Calculated properties

Calculations on the (010) surface of TaWSi4 (Cmmm) (15.9 Å film) with DFT (PBEsol) yield a mean nearest-neighbour (NN) spacing of 2.577 Å, a height difference between the highest and lowest nuclei in the film of 14.34 Å and a shortest interatomic distance d_min of 2.528 Å.